Simulation summary

When selenium incorporated on the tellurium sublattice (SeTe) in Rb2ZnTe2 in No. 72 (1 in 12) is calculated with r2SCAN+rVV10 (remark: doubtful: it includes the strain energy of another functional's geometry), the substitution energy E_sub is -0.4 eV.